First-principles data

| Compound | Symmetry | Method | L* value | CIELAB a* (+ red, − green) | Color parameter b* | C*_ab |
|---|---|---|---|---|---|---|
| BaBi2Pt2 | No. 139 | r²SCAN+rVV10 | 75 | 4 | 9 | 10 |
| CSnTi3 | No. 63 | r2SCAN meta-GGA | 74 | -3 | 0.00 | 3 |